Crystal	Space group	System	Theory	Remark	¹¹⁵In isotropic hyperfine constant [MHz]	¹¹⁵In anisotropic HF coupling A_aniso (A∥ = A_iso + 2A_aniso) [MHz]
bixbyite indium(III) oxide	Ia-3	C_O-V_O complex, charge +1, spin 1/2, about C1 symmetry, nucleus: In with 4 O at 2.06 to 2.30 Å and 1 C at 2.12 Å, 2.12 Å from the atom with the most spin	DD-PBE0 on HSE06 geometries	this charge is never the stable one; the isotropic part lacks core polarization	-280	4.34